DFT results

Calculations on a defect pair of a B dopant on a Si site and a Cl dopant on a C site (B_{Si}–Cl_{C}) in 4H-carborundum (4H polytype, charge +1, spin 1/2, on the hexagonal site of C and the quasi-cubic site of Si, about C1 symmetry, nucleus: Si with 4 C at 1.89 to 1.90 Å and 1 Si at 2.64 Å, 2.64 Å from the atom with the most spin) with HSE06 hybrid DFT (remark: the isotropic part lacks core polarization) yield a principal ²⁹Si hyperfine value (smallest in size) of -22.0 MHz, a principal ²⁹Si hyperfine value (middle in size) of -22.3 MHz and a principal ²⁹Si hyperfine value (largest in size) of -26.0 MHz.